{"formula": "wurtzite cadmium sulphide", "sg": "P63mc", "case": "P-for-S substitution (P_S)", "xc": "r2SCAN+rVV10 with HSE06 band edges", "remark": "a further charge may be stable; this method missed its lab check", "upper limit of the stable charge-state range [e]": 3, "lowest stable defect charge state [e]": -1}
{"formula": "h-BN", "sg": "P63/mmc", "case": "Ni on B's site", "xc": "r2SCAN+rVV10 with HSE06 band edges", "remark": "this method missed its lab check", "upper limit of the stable charge-state range [e]": 1}
{"formula": "rutile TiO2", "sg": "P42/mnm", "case": "interstitial Na", "xc": "r2SCAN with HSE06 band edges", "remark": "a lower state may be missing; a further charge may be stable", "upper limit of the stable charge-state range [e]": 1, "lowest stable defect charge state [e]": 0.00}
{"formula": "ferroelectric LiNbO3", "sg": "R3c", "case": "Si on O's site", "xc": "r2SCAN with HSE06 band edges", "remark": "a further charge may be stable", "upper limit of the stable charge-state range [e]": 6, "lowest stable defect charge state [e]": 0.00}
{"formula": "zincblende indium(III) arsenide", "case": "K interstitial defect (K_i)", "xc": "DD-RSH-CAM", "remark": "a lower state may be missing; this method missed its lab check", "upper limit of the stable charge-state range [e]": 1, "lowest stable defect charge state [e]": 0.00}
{"formula": "1T-HfS2", "sg": "P-3m1", "case": "Zn on Hf's site", "xc": "r2SCAN+rVV10 with HSE06 band edges", "remark": "a further charge may be stable", "upper limit of the stable charge-state range [e]": 0.00, "lowest stable defect charge state [e]": -2}
{"formula": "interstitial Co inside the layer in free-standing monolayer 2H-WS2", "xc": "HSE", "remark": "a further charge may be stable", "largest stable q (signed) [e]": 1, "lowest thermodynamically stable charge state [e]": 0.00}
{"formula": "zincblende gallium(III) arsenide", "case": "Sr-for-Ga substitution (Sr_Ga)", "xc": "DD-RSH-CAM", "remark": "a lower state may be missing; a charge may not be stable; a further charge may be stable; this method missed its lab check", "upper limit of the stable charge-state range [e]": 1}